{"compound": "wurtzite AlN", "space_group": "P63mc", "system": "Sc on Al's site next to a vacancy of N, charge 0, spin 1/2, about Cs symmetry, nucleus: N with 4 Al at 1.88 to 1.90 Å, 4.23 Å from the atom with the most spin, mean of 2 alike", "method": "r²SCAN on HSE06 geometries", "e²Qq/h (¹⁴N) [MHz]": 0.27, "N↑ − N↓ in the atom's Voronoi cell [electrons]": 0.010}